DFT results

* beta-gallium sesquioxide, Cr_Ga, charge 0, spin 3/2, on the Ga site with 6 O at a mean 2.00 Å, about Cs symmetry, nucleus: Ga with 4 O at 1.83 to 1.87 Å, 3.41 Å from the atom with the most spin, mean of 2 alike: PBEsol on HSE06 geometries (remark: the isotropic part lacks core polarization) isotropic hf interaction constant a of ⁶⁹Ga 9.79 MHz, Ga-69 dipolar hyperfine constant A_dip (A∥ = A_iso + 2A_dip) 0.67 MHz
* gallium mononitride (GaN), Ti_i, charge +2, spin 1, about C3v symmetry, nucleus: Ga with 4 N at 1.82 to 2.12 Å and 1 Ti at 2.34 Å, 2.34 Å from the atom with the most spin, mean of 3 alike: PBEsol on HSE06 geometries (remark: the isotropic part lacks core polarization) isotropic hf interaction constant a of ⁶⁹Ga 89.5 MHz, Ga-69 dipolar hyperfine constant A_dip (A∥ = A_iso + 2A_dip) 8.41 MHz